Relaxed structures from a DFT study of Nb on Si's site at the Si core of the basal 30° Shockley partial in SiC (P63mc)

They can include metastable forms and reference structures, such as a clean host or a free molecule. Learned potentials proposed many of the starting structures, and made any amorphous part.

The defect in the dipole's cell (C448NbSi447, charge -1, net moment 2 μB), relaxed in r2SCAN:
896
Lattice="19.1785 -20.1684 -0.681 18.2296 20.1684 0.7312 0 0 12.3107" pbc="T T T"
Si 11.866 0.266 0.046
Si 20.801 -2.199 0.127
C 15.389 -0.329 0.085
C 17.272 -17.957 0.193
Si 20.835 -17.331 0.197
C 20.888 -15.44 0.25
C 20.891 -5.349 0.241
Si 19.1 -4.725 0.227
C 19.034 -2.832 0.155
C 24.194 -2.838 0.161
Si 15.485 -2.219 0.191
C 15.553 -15.434 0.284
Si 19.113 -14.808 0.26
C 19.141 -12.912 0.29
C 24.502 -12.924 0.316
Si 15.584 -12.289 0.323
Si 20.925 -12.287 0.292
C 15.592 -10.404 0.324
C 20.931 -10.397 0.303
Si 17.368 -9.771 0.301
Si 22.713 -9.757 0.325
C 17.36 -7.879 0.284
C 22.703 -7.86 0.319
Si 15.581 -7.261 0.297
Si 20.917 -7.238 0.284
C 15.558 -5.375 0.27
Si 13.779 -4.756 0.31
Si 24.422 -4.673 0.276
C 13.736 -2.863 0.274
Si 10.248 -2.318 0.336
Nb 26.256 -2.326 0.325
C 13.806 -12.904 0.362
C 10.257 -10.393 0.424
C 26.288 -10.399 0.388
Si 12.036 -9.776 0.374
C 12.032 -7.893 0.355
Si 10.253 -7.287 0.416
Si 26.286 -7.171 0.401
C 10.248 -5.414 0.42
C 26.286 -5.226 0.373
Si 28.069 -9.758 0.456
C 28.067 -7.845 0.486
Si 8.479 -4.785 0.495
C 8.485 -2.906 0.535
C 31.687 -5.354 0.606
Si 29.905 -4.702 0.558
C 29.964 -2.806 0.623
Si 8.666 0.249 0.592
C 3.223 -2.844 0.668
Si 5 -2.221 0.651
Si 31.767 -2.195 0.701
C 5.075 -0.326 0.749
C 31.888 -0.298 0.841
Si 3.326 0.314 0.778
Si 35.425 0.321 0.841
Si 30.141 0.338 0.91
C 3.426 2.204 0.875
Si 7.05 2.79 0.939
C 8.847 2.116 0.989
C 30.205 2.24 1.023
Si 33.739 2.844 0.961
C 7.09 4.687 0.997
Si 5.303 5.342 0.966
Si 7.112 7.866 1.043
Si 28.477 2.959 1.132
Si 10.697 5.299 1.123
Si 32.016 5.372 1.067
C 10.69 7.213 1.126
C 28.491 4.822 1.158
Si 26.709 5.413 1.232
C 26.708 7.295 1.227
Si 12.473 7.853 1.207
Si 28.487 7.9 1.168
C 12.468 9.75 1.218
Si 24.927 10.397 1.225
C 24.93 12.28 1.221
C 24.989 2.256 1.308
C 12.496 4.684 1.259
C 23.179 4.755 1.315
Si 16.076 5.35 1.327
Si 21.404 5.372 1.337
C 16.052 7.246 1.284
C 21.383 7.266 1.306
Si 17.828 7.876 1.303
Si 23.155 7.894 1.28
C 17.82 9.765 1.293
C 23.15 9.776 1.263
Si 14.252 10.389 1.264
Si 19.599 10.399 1.292
C 14.261 12.288 1.286
C 19.608 12.292 1.3
Si 12.48 12.922 1.255
Si 17.832 12.915 1.31
Si 23.161 12.908 1.269
C 17.86 14.804 1.342
C 23.177 14.791 1.301
Si 16.088 15.438 1.344
Si 21.413 15.431 1.338
Si 25.07 0.336 1.385
C 14.337 2.19 1.421
C 19.701 2.218 1.422
Si 12.522 2.787 1.353
Si 17.915 2.837 1.423
Si 23.222 2.863 1.363
C 17.863 4.727 1.356
C 16.143 17.333 1.406
Si 17.928 17.964 1.421
C 23.323 -0.288 1.515
Si 19.801 0.321 1.529
C 18.008 19.86 1.498
C 18.05 -0.32 1.572
Si 14.448 0.299 1.598
C 19.933 -17.958 1.721
Si 18.167 -17.328 1.74
C 16.383 -2.846 1.731
C 21.677 -2.819 1.714
Si 18.14 -2.209 1.685
Si 23.446 -2.175 1.682
C 12.658 -0.351 1.693
C 18.216 -15.439 1.793
Si 16.446 -14.806 1.823
Si 21.793 -14.812 1.798
C 21.819 -12.914 1.829
Si 18.251 -12.289 1.834
C 18.259 -10.401 1.839
Si 20.038 -9.765 1.838
C 14.693 -7.881 1.846
C 20.028 -7.87 1.824
Si 18.246 -7.251 1.816
C 18.22 -5.363 1.779
C 23.569 -5.341 1.827
Si 16.437 -4.738 1.791
Si 21.772 -4.711 1.78
Si 12.824 -2.234 1.806
C 16.471 -12.913 1.853
Si 12.923 -12.278 1.911
Si 23.607 -12.289 1.852
C 12.927 -10.399 1.904
C 23.61 -10.393 1.871
Si 14.701 -9.772 1.865
Si 25.395 -9.75 1.915
C 25.389 -7.837 1.924
Si 12.912 -7.267 1.882
Si 23.593 -7.226 1.865
C 12.891 -5.38 1.865
Si 11.112 -4.759 1.942
C 11.064 -2.832 1.95
Si 9.364 -9.777 1.972
C 9.362 -7.9 1.96
Si 7.59 -7.278 2.02
Si 28.982 -7.235 2.045
C 7.598 -5.401 2.044
Si 27.242 -4.678 1.98
C 29.014 -5.352 2.071
Si 5.84 -4.75 2.105
C 27.392 -2.84 2.074
Si 7.665 -2.259 2.117
Si 32.592 -4.724 2.169
C 5.877 -2.856 2.164
C 32.65 -2.827 2.241
Si 2.352 -2.208 2.218
Si 29.116 -2.181 2.211
C 7.826 -0.366 2.195
Si 34.442 -2.202 2.273
C 2.423 -0.313 2.295
Si 0.67 0.32 2.318
Si 6.026 0.289 2.278
Si 27.632 0.52 2.317
C 34.528 -0.306 2.369
Si 32.766 0.327 2.405
C 6.126 2.176 2.445
Si 4.344 2.822 2.431
C 29.285 -0.3 2.46
C 32.848 2.219 2.496
C 4.395 4.715 2.488
Si 9.78 2.729 2.62
Si 31.091 2.857 2.563
C 9.79 4.647 2.626
C 31.126 4.749 2.611
Si 8 5.313 2.561
C 8.008 7.224 2.587
C 27.619 2.35 2.694
Si 29.369 5.413 2.688
C 29.377 7.293 2.699
Si 9.793 7.853 2.655
C 9.789 9.757 2.683
Si 11.575 10.389 2.75
Si 25.851 2.907 2.81
C 25.829 4.787 2.79
Si 13.394 5.33 2.8
Si 24.056 5.392 2.837
C 13.375 7.23 2.762
C 18.721 7.256 2.849
C 24.044 7.281 2.817
Si 15.155 7.866 2.811
Si 20.494 7.883 2.844
Si 25.819 7.899 2.772
C 15.147 9.757 2.809
C 20.487 9.77 2.829
C 25.816 9.776 2.755
Si 16.928 10.394 2.83
Si 22.264 10.401 2.807
C 11.583 12.288 2.779
C 16.938 12.29 2.844
C 22.27 12.29 2.81
Si 15.159 12.914 2.835
Si 20.499 12.914 2.839
C 11.604 2.137 2.896
C 22.349 2.233 2.923
Si 15.237 2.824 2.948
Si 20.573 2.848 2.947
C 15.189 4.714 2.866
C 20.524 4.738 2.889
Si 18.745 5.361 2.887
C 15.189 14.806 2.868
C 20.521 14.801 2.871
Si 18.754 15.436 2.891
C 18.802 17.33 2.949
C 26.055 -0.274 2.961
Si 22.44 0.337 3.035
C 17.033 2.207 2.972
C 15.397 -0.333 3.13
C 20.688 -0.306 3.09
Si 17.144 0.311 3.086
C 19.027 -2.832 3.245
C 24.46 -2.792 3.249
Si 20.789 -2.195 3.221
C 17.273 -17.956 3.27
Si 20.837 -17.332 3.272
C 20.889 -15.441 3.327
Si 19.113 -14.808 3.337
C 15.558 -5.376 3.345
C 20.886 -5.354 3.324
Si 19.098 -4.727 3.309
C 13.736 -2.867 3.331
Si 15.485 -2.222 3.257
Si 26.279 -2.14 3.335
Si 11.789 0.255 3.294
C 15.554 -15.434 3.361
C 13.807 -12.904 3.439
C 19.141 -12.913 3.368
C 24.499 -12.922 3.393
Si 15.584 -12.289 3.399
Si 20.925 -12.288 3.369
C 15.592 -10.404 3.398
C 20.931 -10.398 3.38
Si 12.036 -9.776 3.449
Si 17.368 -9.771 3.378
Si 22.713 -9.761 3.404
C 12.032 -7.894 3.432
C 17.359 -7.879 3.36
C 22.702 -7.864 3.399
Si 15.581 -7.261 3.375
Si 20.915 -7.242 3.364
Si 13.78 -4.758 3.383
Si 24.485 -4.692 3.351
C 10.256 -10.391 3.502
C 26.288 -10.401 3.465
Si 28.073 -9.767 3.534
Si 10.252 -7.288 3.484
Si 26.285 -7.218 3.485
C 10.246 -5.417 3.49
C 26.283 -5.327 3.465
C 28.072 -7.862 3.563
Si 8.476 -4.791 3.583
Si 29.916 -4.705 3.646
C 8.473 -2.917 3.645
Si 10.226 -2.316 3.596
C 31.692 -5.358 3.688
C 3.224 -2.844 3.739
C 30 -2.812 3.745
Si 5.001 -2.221 3.72
Si 31.779 -2.191 3.801
C 5.084 -0.326 3.793
Si 3.331 0.313 3.835
Si 8.592 0.264 3.841
C 31.872 -0.293 3.94
Si 35.427 0.321 3.919
C 3.429 2.203 3.949
Si 30.106 0.349 4.006
Si 7.036 2.805 4.024
Si 33.74 2.845 4.038
Si 5.299 5.346 4.044
C 8.811 2.14 4.086
C 30.208 2.239 4.107
C 7.082 4.697 4.077
Si 32.018 5.372 4.144
Si 7.111 7.865 4.12
C 10.215 -0.507 4.159
Si 28.471 2.917 4.216
C 28.486 4.797 4.237
Si 10.699 5.299 4.198
C 10.69 7.213 4.202
Si 28.487 7.903 4.246
C 12.501 4.689 4.33
Si 26.712 5.41 4.31
C 26.71 7.293 4.304
Si 12.474 7.852 4.286
C 12.468 9.75 4.299
C 23.151 9.776 4.34
Si 14.252 10.388 4.342
Si 24.928 10.398 4.301
C 24.931 12.281 4.298
Si 12.481 12.919 4.333
Si 23.161 12.908 4.344
C 24.997 2.255 4.376
Si 12.535 2.797 4.425
Si 23.224 2.862 4.436
C 17.861 4.726 4.434
C 23.182 4.753 4.392
Si 16.075 5.349 4.405
Si 21.405 5.372 4.414
C 16.052 7.245 4.362
C 21.384 7.265 4.384
Si 17.828 7.875 4.381
Si 23.155 7.895 4.357
C 17.82 9.765 4.371
Si 19.599 10.398 4.369
C 14.262 12.287 4.365
C 19.608 12.292 4.378
Si 17.832 12.914 4.388
C 17.861 14.804 4.421
C 23.177 14.792 4.373
Si 16.089 15.438 4.422
Si 21.414 15.431 4.413
Si 25.114 0.358 4.472
C 14.353 2.192 4.492
C 19.696 2.218 4.502
Si 17.911 2.836 4.502
C 16.144 17.333 4.485
Si 17.929 17.964 4.499
C 23.358 -0.291 4.573
Si 19.789 0.322 4.609
C 18.009 19.86 4.577
C 12.843 -0.366 4.749
C 18.031 -0.318 4.653
Si 14.532 0.298 4.66
C 19.936 -17.959 4.799
Si 18.169 -17.329 4.817
C 16.37 -2.842 4.811
C 21.728 -2.819 4.766
Si 18.13 -2.207 4.765
Si 23.509 -2.177 4.751
C 18.217 -15.439 4.871
Si 16.446 -14.806 4.901
Si 21.789 -14.81 4.876
C 16.47 -12.912 4.931
C 21.817 -12.913 4.907
Si 18.251 -12.289 4.912
Si 23.605 -12.292 4.931
C 18.258 -10.402 4.917
C 23.608 -10.398 4.95
Si 14.706 -9.778 4.943
Si 20.037 -9.767 4.916
C 14.703 -7.894 4.923
C 20.025 -7.872 4.903
Si 18.243 -7.252 4.894
Si 23.597 -7.228 4.94
C 12.924 -5.419 4.943
C 18.214 -5.364 4.858
C 23.581 -5.335 4.894
Si 16.431 -4.737 4.87
Si 21.782 -4.715 4.85
Si 12.868 -2.261 4.879
Si 12.924 -12.276 4.987
C 12.928 -10.397 4.982
Si 9.366 -9.773 5.05
Si 25.392 -9.76 4.998
C 9.365 -7.892 5.038
C 25.385 -7.856 5.009
Si 12.929 -7.287 4.959
Si 11.152 -4.838 5.016
Si 27.192 -4.661 5.004
C 11.163 -3.009 5.019
C 27.209 -2.739 4.956
Si 7.589 -7.279 5.099
Si 28.968 -7.225 5.121
C 7.591 -5.406 5.124
C 28.982 -5.324 5.144
Si 5.83 -4.756 5.183
Si 32.596 -4.724 5.248
C 5.844 -2.869 5.243
Si 7.602 -2.251 5.199
Si 29.038 -2.155 5.246
C 32.665 -2.83 5.324
Si 2.359 -2.208 5.295
C 7.614 -0.357 5.296
Si 34.449 -2.202 5.354
C 2.442 -0.312 5.371
C 34.536 -0.305 5.446
Si 0.679 0.318 5.395
Si 5.929 0.305 5.369
C 29.17 -0.265 5.52
Si 32.779 0.33 5.476
C 6.101 2.19 5.526
Si 4.334 2.834 5.511
C 32.852 2.221 5.574
Si 31.096 2.861 5.638
C 4.388 4.722 5.567
Si 8.002 5.313 5.638
Si 9.799 2.742 5.688
C 9.796 4.654 5.703
C 31.128 4.751 5.688
C 8.008 7.223 5.665
Si 9.793 7.851 5.734
C 27.591 2.37 5.77
Si 29.371 5.416 5.757
C 13.374 7.228 5.841
C 29.378 7.295 5.773
Si 25.819 7.902 5.848
C 9.789 9.754 5.763
C 25.817 9.779 5.832
Si 11.572 10.393 5.828
C 10.242 -0.515 5.899
Si 25.835 2.923 5.886
C 15.187 4.713 5.947
C 25.822 4.796 5.868
Si 13.392 5.327 5.881
Si 24.052 5.398 5.915
C 18.721 7.256 5.926
C 24.042 7.284 5.894
Si 15.154 7.865 5.89
Si 20.495 7.884 5.921
C 15.146 9.757 5.887
C 20.488 9.77 5.906
Si 16.928 10.393 5.908
Si 22.264 10.402 5.885
C 11.575 12.298 5.857
C 16.938 12.289 5.922
C 22.272 12.292 5.887
Si 15.159 12.914 5.913
Si 20.5 12.915 5.917
C 15.191 14.805 5.947
C 20.524 14.802 5.949
C 25.945 -0.284 6.03
C 11.635 2.155 5.955
C 22.354 2.23 5.996
Si 15.232 2.824 6.029
Si 20.575 2.847 6.022
C 20.526 4.737 5.966
Si 18.745 5.361 5.964
Si 18.756 15.436 5.968
C 18.807 17.331 6.027
Si 22.453 0.333 6.101
Si 27.59 0.549 6.134
C 17.028 2.208 6.054
C 15.386 -0.329 6.24
C 20.698 -0.309 6.157
Si 11.866 0.266 6.201
Si 17.137 0.313 6.182
C 17.273 -17.956 6.348
C 19.043 -2.832 6.31
C 24.428 -2.799 6.339
Si 15.481 -2.218 6.347
Si 20.813 -2.198 6.284
Si 20.836 -17.331 6.352
C 15.554 -15.434 6.439
C 20.888 -15.441 6.405
Si 19.113 -14.808 6.415
C 19.141 -12.913 6.446
Si 20.925 -12.288 6.447
C 17.358 -7.88 6.439
Si 20.916 -7.242 6.439
C 15.556 -5.376 6.425
C 20.891 -5.353 6.396
Si 19.101 -4.728 6.382
Si 24.472 -4.695 6.436
C 13.733 -2.863 6.43
Si 26.211 -2.136 6.374
C 13.806 -12.904 6.516
C 24.501 -12.926 6.471
Si 15.584 -12.289 6.479
C 15.591 -10.404 6.479
C 20.931 -10.398 6.458
C 26.288 -10.405 6.545
Si 12.036 -9.776 6.529
Si 17.368 -9.772 6.457
Si 22.713 -9.76 6.481
C 12.032 -7.893 6.51
C 22.703 -7.861 6.475
Si 15.58 -7.261 6.453
C 26.279 -5.304 6.528
Si 13.778 -4.756 6.465
Si 10.247 -2.318 6.491
C 10.257 -10.392 6.579
Si 28.071 -9.765 6.612
C 28.068 -7.855 6.641
Si 10.253 -7.287 6.571
Si 26.283 -7.211 6.557
C 10.248 -5.414 6.575
Si 8.479 -4.785 6.65
Si 29.901 -4.696 6.713
C 8.485 -2.906 6.69
Si 8.666 0.249 6.747
C 31.682 -5.35 6.762
C 3.224 -2.844 6.823
C 29.954 -2.801 6.781
Si 5 -2.221 6.806
Si 31.765 -2.193 6.858
C 5.075 -0.326 6.905
Si 3.327 0.314 6.934
C 31.886 -0.296 6.998
Si 35.427 0.322 6.996
C 3.426 2.204 7.03
Si 30.143 0.341 7.069
C 8.847 2.116 7.145
Si 7.05 2.789 7.094
Si 33.741 2.846 7.117
Si 5.303 5.34 7.121
C 30.203 2.242 7.178
C 7.09 4.687 7.153
Si 32.017 5.374 7.222
Si 7.112 7.863 7.199
Si 28.478 2.968 7.291
C 28.491 4.827 7.311
Si 10.697 5.299 7.279
C 10.69 7.212 7.282
Si 28.488 7.902 7.323
C 12.495 4.684 7.414
Si 26.71 5.419 7.387
C 16.052 7.246 7.439
C 26.709 7.298 7.381
Si 12.473 7.854 7.364
Si 23.154 7.896 7.435
C 12.467 9.753 7.376
C 17.82 9.765 7.448
C 23.15 9.776 7.418
Si 14.251 10.39 7.42
Si 19.599 10.399 7.447
Si 24.928 10.398 7.38
C 14.258 12.29 7.442
C 24.93 12.28 7.377
Si 12.476 12.925 7.41
Si 23.161 12.908 7.424
C 24.992 2.258 7.455
Si 12.522 2.787 7.509
Si 23.218 2.866 7.516
C 17.862 4.727 7.511
C 23.18 4.756 7.47
Si 16.076 5.35 7.482
Si 21.403 5.373 7.493
C 21.383 7.266 7.462
Si 17.828 7.876 7.459
C 19.608 12.292 7.455
Si 17.833 12.915 7.466
C 17.862 14.804 7.498
C 23.177 14.791 7.456
Si 16.091 15.438 7.5
Si 21.414 15.431 7.493
Si 25.065 0.356 7.572
C 14.336 2.191 7.576
C 19.698 2.218 7.575
Si 17.913 2.838 7.577
C 16.15 17.333 7.563
Si 17.932 17.964 7.577
C 18.047 -0.32 7.723
C 23.331 -0.293 7.667
Si 19.796 0.322 7.68
C 18.01 19.86 7.653
C 21.719 -2.82 7.845
Si 18.137 -2.209 7.834
Si 23.496 -2.179 7.842
C 12.658 -0.351 7.848
Si 14.447 0.299 7.754
C 19.933 -17.958 7.877
Si 18.168 -17.328 7.896
C 18.216 -15.438 7.949
C 18.218 -5.365 7.932
Si 16.436 -4.739 7.945
Si 21.777 -4.715 7.929
C 16.381 -2.846 7.882
Si 16.446 -14.805 7.978
Si 21.792 -14.813 7.954
C 16.471 -12.913 8.009
C 21.818 -12.915 7.984
Si 18.251 -12.289 7.989
Si 23.606 -12.291 8.007
C 18.258 -10.402 7.995
C 23.609 -10.397 8.026
Si 14.701 -9.772 8.021
Si 20.037 -9.767 7.994
C 14.692 -7.881 8.001
C 20.026 -7.873 7.979
Si 12.912 -7.267 8.037
Si 18.245 -7.252 7.97
Si 23.595 -7.226 8.019
C 12.891 -5.38 8.021
C 23.576 -5.332 7.975
C 27.203 -2.715 7.966
Si 12.823 -2.234 7.962
Si 12.923 -12.277 8.066
C 12.927 -10.398 8.06
Si 9.365 -9.777 8.127
Si 25.393 -9.757 8.074
C 9.363 -7.9 8.115
C 25.385 -7.85 8.082
Si 11.112 -4.759 8.098
Si 27.187 -4.645 8.07
C 11.063 -2.832 8.105
Si 7.59 -7.278 8.176
Si 28.966 -7.217 8.199
C 7.598 -5.401 8.2
C 28.978 -5.313 8.22
Si 5.84 -4.75 8.26
Si 32.591 -4.721 8.323
C 5.877 -2.856 8.319
Si 7.665 -2.259 8.272
Si 29.054 -2.161 8.318
C 32.655 -2.825 8.389
Si 2.353 -2.208 8.374
Si 34.445 -2.201 8.426
C 7.826 -0.367 8.351
Si 6.026 0.289 8.433
C 2.424 -0.313 8.451
C 34.529 -0.305 8.524
Si 0.671 0.32 8.474
Si 27.629 0.551 8.496
C 29.272 -0.291 8.614
Si 32.768 0.33 8.56
C 6.126 2.176 8.601
Si 4.344 2.822 8.586
C 4.394 4.715 8.644
C 32.849 2.221 8.65
Si 31.092 2.861 8.718
Si 8 5.312 8.717
C 8.008 7.224 8.743
Si 9.78 2.729 8.775
C 9.79 4.647 8.782
C 31.126 4.751 8.766
Si 29.369 5.416 8.844
Si 9.793 7.853 8.811
C 9.788 9.756 8.84
C 27.616 2.373 8.852
C 25.827 4.798 8.942
C 13.375 7.231 8.917
C 29.377 7.296 8.854
Si 25.818 7.901 8.928
C 25.816 9.777 8.911
Si 11.57 10.395 8.905
C 11.572 12.302 8.934
Si 25.846 2.924 8.966
C 15.189 4.714 9.022
C 20.523 4.739 9.044
Si 13.394 5.33 8.955
Si 18.743 5.362 9.042
Si 24.053 5.398 8.993
C 18.72 7.256 9.004
C 24.042 7.284 8.971
Si 15.155 7.866 8.967
Si 20.493 7.885 8.999
C 15.146 9.759 8.964
C 20.487 9.771 8.984
Si 16.928 10.394 8.985
Si 22.264 10.402 8.963
C 16.937 12.291 8.999
C 22.271 12.29 8.965
Si 15.158 12.915 8.99
Si 20.499 12.914 8.995
C 15.188 14.807 9.023
C 20.522 14.801 9.027
Si 18.755 15.436 9.046
C 26.038 -0.233 9.117
C 11.604 2.136 9.051
C 17.033 2.207 9.127
C 22.345 2.236 9.072
Si 15.236 2.825 9.103
Si 20.571 2.849 9.1
C 18.804 17.33 9.105
C 20.679 -0.308 9.233
Si 17.144 0.311 9.239
Si 22.428 0.339 9.185
C 15.397 -0.334 9.284
C 17.273 -17.956 9.425
Si 20.837 -17.331 9.428
C 19.026 -2.833 9.383
C 24.439 -2.78 9.417
Si 15.485 -2.222 9.411
Si 20.788 -2.198 9.354
Si 26.241 -2.099 9.43
Si 11.789 0.255 9.45
C 15.554 -15.434 9.517
C 20.889 -15.441 9.483
Si 19.113 -14.808 9.493
C 19.141 -12.913 9.523
C 24.5 -12.921 9.549
Si 20.925 -12.288 9.525
C 20.93 -10.398 9.536
Si 17.368 -9.772 9.534
C 17.359 -7.879 9.515
C 22.701 -7.866 9.55
Si 15.581 -7.261 9.53
Si 20.915 -7.242 9.516
C 15.558 -5.376 9.5
C 20.885 -5.355 9.471
Si 13.78 -4.758 9.538
Si 19.097 -4.727 9.459
Si 24.475 -4.683 9.515
C 13.736 -2.867 9.486
C 13.806 -12.904 9.594
Si 15.584 -12.289 9.555
C 15.592 -10.404 9.554
C 26.288 -10.399 9.623
Si 12.036 -9.776 9.605
Si 22.712 -9.761 9.557
C 12.032 -7.893 9.587
Si 10.252 -7.288 9.639
Si 26.282 -7.204 9.629
C 10.247 -5.417 9.646
C 26.275 -5.304 9.591
C 10.256 -10.391 9.658
Si 28.071 -9.762 9.689
C 28.068 -7.852 9.718
Si 8.476 -4.791 9.739
C 31.684 -5.352 9.838
Si 29.905 -4.694 9.793
C 8.473 -2.917 9.801
Si 10.226 -2.316 9.752
C 3.224 -2.844 9.895
C 29.98 -2.802 9.851
Si 5.002 -2.221 9.876
Si 31.772 -2.186 9.934
C 5.084 -0.326 9.948
Si 3.331 0.313 9.991
Si 8.592 0.264 9.997
C 31.871 -0.291 10.09
Si 35.427 0.322 10.074
C 3.429 2.203 10.105
Si 30.107 0.354 10.161
C 8.811 2.14 10.241
Si 7.036 2.805 10.179
Si 33.74 2.845 10.194
C 7.082 4.697 10.232
Si 5.3 5.346 10.2
C 10.215 -0.507 10.315
C 30.208 2.244 10.259
Si 32.017 5.373 10.299
Si 7.111 7.866 10.277
Si 28.472 2.925 10.38
C 28.486 4.804 10.392
Si 10.699 5.3 10.353
C 10.69 7.213 10.359
Si 12.473 7.854 10.441
Si 28.487 7.903 10.402
C 24.983 2.286 10.517
C 12.501 4.689 10.485
C 23.175 4.762 10.546
Si 26.711 5.412 10.467
C 16.052 7.245 10.517
C 21.382 7.268 10.539
C 26.709 7.294 10.46
Si 17.828 7.876 10.537
Si 23.154 7.896 10.513
C 12.467 9.753 10.452
C 17.82 9.765 10.526
C 23.151 9.777 10.496
Si 14.251 10.39 10.497
Si 19.599 10.399 10.525
Si 24.928 10.398 10.457
C 14.259 12.29 10.519
C 19.608 12.292 10.533
C 24.931 12.281 10.453
Si 12.477 12.924 10.488
Si 17.832 12.915 10.543
Si 23.161 12.908 10.5
C 23.177 14.792 10.529
Si 25.084 0.394 10.621
C 14.354 2.192 10.648
Si 12.535 2.797 10.58
Si 23.216 2.873 10.588
C 17.861 4.726 10.589
Si 16.075 5.348 10.56
Si 21.401 5.376 10.57
C 17.86 14.804 10.576
Si 16.089 15.438 10.577
Si 21.414 15.431 10.569
C 16.144 17.333 10.639
C 23.33 -0.277 10.715
C 19.697 2.218 10.656
Si 17.912 2.836 10.657
Si 17.93 17.964 10.654
C 18.009 19.86 10.732
C 18.031 -0.319 10.805
Si 14.533 0.298 10.816
Si 19.789 0.32 10.762
C 21.682 -2.817 10.897
C 27.31 -2.761 10.906
Si 18.132 -2.209 10.915
Si 23.452 -2.164 10.901
C 12.844 -0.366 10.905
C 19.936 -17.959 10.954
Si 18.168 -17.329 10.973
C 18.217 -15.439 11.027
Si 21.79 -14.808 11.032
Si 18.244 -7.251 11.048
C 18.216 -5.363 11.011
C 23.568 -5.345 11.038
Si 16.432 -4.737 11.024
Si 21.774 -4.709 10.999
C 16.372 -2.842 10.963
Si 12.87 -2.261 11.035
Si 16.446 -14.806 11.056
C 16.47 -12.912 11.086
C 21.818 -12.911 11.062
Si 12.923 -12.277 11.143
Si 18.251 -12.289 11.067
Si 23.607 -12.288 11.086
C 12.928 -10.397 11.137
C 18.258 -10.401 11.072
C 23.611 -10.392 11.105
Si 14.706 -9.778 11.098
Si 20.037 -9.765 11.072
C 14.704 -7.894 11.079
C 20.026 -7.87 11.058
Si 12.929 -7.287 11.115
Si 23.593 -7.226 11.091
C 12.925 -5.419 11.098
Si 27.213 -4.637 11.111
Si 9.366 -9.773 11.206
Si 25.395 -9.748 11.154
C 9.365 -7.892 11.194
C 25.389 -7.833 11.164
Si 11.152 -4.838 11.172
C 11.164 -3.009 11.174
Si 7.589 -7.279 11.255
Si 28.971 -7.22 11.276
C 7.591 -5.406 11.28
C 28.991 -5.326 11.297
Si 5.83 -4.756 11.339
Si 32.592 -4.724 11.4
C 5.845 -2.869 11.399
Si 7.602 -2.251 11.354
Si 29.063 -2.138 11.379
C 32.654 -2.829 11.467
Si 2.358 -2.208 11.451
Si 34.443 -2.201 11.504
C 7.614 -0.357 11.451
C 2.442 -0.312 11.527
Si 5.929 0.305 11.525
C 34.535 -0.306 11.599
Si 0.678 0.318 11.551
Si 32.777 0.33 11.63
C 29.177 -0.256 11.668
C 6.101 2.19 11.681
C 32.851 2.221 11.728
Si 4.334 2.834 11.666
C 4.388 4.723 11.722
Si 9.799 2.742 11.843
Si 31.095 2.86 11.794
C 31.127 4.751 11.843
Si 8.002 5.314 11.793
C 8.008 7.225 11.821
C 27.597 2.37 11.924
C 9.796 4.654 11.859
Si 29.37 5.416 11.914
C 29.377 7.295 11.929
Si 9.793 7.854 11.889
C 9.788 9.759 11.918
Si 25.835 2.915 12.041
C 25.821 4.794 12.024
Si 13.392 5.326 12.036
C 13.374 7.228 11.995
C 24.042 7.284 12.049
Si 15.154 7.865 12.045
Si 25.818 7.901 12.005
C 15.146 9.758 12.041
C 25.817 9.778 11.988
Si 11.572 10.394 11.983
Si 22.264 10.402 12.04
C 11.576 12.298 12.012
C 22.271 12.292 12.043
C 10.243 -0.515 12.054
C 25.9 -0.211 12.126
C 11.636 2.155 12.11
C 15.187 4.713 12.103
C 20.524 4.738 12.121
Si 18.745 5.361 12.12
Si 24.051 5.398 12.071
C 18.721 7.256 12.082
Si 20.494 7.885 12.077
C 20.487 9.771 12.062
Si 16.928 10.394 12.063
C 16.937 12.29 12.077
Si 15.158 12.915 12.067
Si 20.499 12.915 12.072
C 15.189 14.806 12.1
C 20.523 14.802 12.104
Si 18.755 15.436 12.124
C 17.03 2.207 12.209
C 22.354 2.236 12.152
Si 15.233 2.823 12.184
Si 20.576 2.848 12.178
C 18.805 17.331 12.182
C 20.693 -0.308 12.313
Si 17.14 0.312 12.338
Si 22.447 0.338 12.254
Si 27.561 0.526 12.273
